First-principles data

| Crystal | Symmetry | Method | Remark | ΔEf [eV/atom] |
|---|---|---|---|---|
| CuPt4Fe3 | P4/mmm | rMS-RPBEl | doubtful: it includes the strain energy of another functional's geometry | -0.29 |